## La₃RhIn₄ in Im-3m
SevenNet-l3i5 (machine-learned potential) results
remark: doubtful: the cell and its end members may not have kept one structure
energy of mixing from RhIn and LaIn in the Pm-3m structure: 238.2 meV/atom

## HfFeGe in P4/nmm
HSE06 results
remark: doubtful: it includes the strain energy of another functional's geometry
formation energy: -0.17 eV/atom

## Zr2TiIn in P4/mmm, neutral In vacancy, 32-atom cell
r2SCAN results
density of states within about 0.4 eV of the Fermi level: 1.106 states/eV per atom

## Fe₃Al in P6₃/mmc
r2SCAN results
calculated band gap: 0.00 eV
measured: Fe3Al (Fm-3m): band gap 0 eV (metallic, no gap)

## RbNaPtC6N6 in P312
r2SCAN results
electron effective mass: 3.05 m_e

## WRuO₄(010) surface in Cmmm, 10.3 Å thin film
PBEsol results
density of states within about 0.2 eV of the Fermi level: 0.444 states/eV per atom

## BaCuN in P4₂/mmc, neutral V_Cu defect, 24-site supercell, all Δμ = 0 relative to the elemental phases
PBEsol results
formation energy: 1.06 eV

## Ir₄Rh₃(001) surface in I4/mmm, 13.3 Å thin film
r2SCAN results
calculated band gap: 0.00 eV

## CdHg2Zn2S5 in Cm
PBEsol results
hole mass (harmonic mean over directions): 0.202 m_e
energy of mixing from Hg3Zn2S5 and Cd3Zn2S5 in the Cm structure: 0.908 meV/atom

## AuCu₂Sn₃ in R-3
PBEsol results
remark: without LO-TO splitting
highest zone-center phonon: 217 cm-1

## Cd₂HgZnS₄ in I-4, neutral Zn_Hg defect, 32-site supercell, all Δμ = 0 relative to the elemental phases
PBEsol results
formation energy: -1.16 eV

## Zr₂AlN(11-20) surface in R-3m, 6.4 Å thin film
r2SCAN results
work function: 3.01 eV

## Au3SbBi2 in Cmcm, (100) surface, 6.8 Å film
HSE06 results
remark: doubtful
density of states within about 0.2 eV of the Fermi level: 0.369 states/eV per atom

## Nb₂WSiGe₅ in C2
PET-OMAD-S (machine-learned potential) results
formation energy: -0.33 eV/atom

## Sb2S3 in P21/c, sheet, 4 layers
HISS results
calculated smallest direct gap: 2.958 eV
measured: bulk Sb2S3 (Pnma): smallest direct gap 1.72 eV (single crystal, direct, optical absorption)

## BaSr2Si3O9 in R3m
PBEsol results
electron effective mass: 0.43 m_e

## RhTeBr in C2/m, ultrathin sheet, 3L
HSE06+D3 results
mean distance to the nearest neighbour: 2.583 Å
height between the outermost atoms: 14.98 Å
mean spacing of the layers: 6.031 Å

## La₂RhIn₈ in P4/mmm, Ag_In defect (site 2 of 3), dopant: Ag, 12.5%
PBEsol results
lattice constant a: 4.643 Å
lattice constant c: 12.23 Å
mean distance from the doped site to its 12 nearest neighbours: 3.258 Å
change in volume per atom: -1.777 %

## SrRuGe3 in P63/mmc, (11-20) surface, 9.2 Å film
r2SCAN results
surface energy: 1.05 J/m2

## Zn₄SnGeO₈ in C2/m, neutral V_O defect (next to 1 Ge and 3 Zn), 28-site supercell, all Δμ = 0 relative to the elemental phases
MACE-MPA-0 (machine-learned potential) results
formation energy: 4.06 eV

## Ti5In2Bi in I4/mmm, (100) surface, 8.4 Å film
r2SCAN+rVV10 results
density of states within about 0.2 eV of the Fermi level: 0.985 states/eV per atom

## Ge₂Si₅C in P3m1, In_Si defect (site 3 of 5), 1/20 substitution
PBEsol results
density of states within about 0.4 eV of the Fermi level: 0.141 states/eV per atom

## ZrFeH in Pmma
PBEsol results
volume: 11.1 Å³/atom

## NiSe(101) surface in P4₂/mnm, 9.3 Å thin film
r2SCAN results
mean distance to the nearest neighbour: 2.267 Å
distance between the film's outermost nuclei: 7.915 Å
shortest distance between two atoms: 2.241 Å